{"formula": "IrCo", "sg": "No. 99", "xc": "PW91", "remark": "doubtful: it includes the strain energy of another functional's geometry", "energy relative to the P4/nmm order with 17% unlike pairs [meV/atom]": -1.300}
{"formula": "ScLi", "sg": "No. 99", "xc": "GGA-PBE", "remark": "doubtful: it includes the strain energy of another functional's geometry", "energy relative to the P4/nmm order with 17% unlike pairs [meV/atom]": 47.45}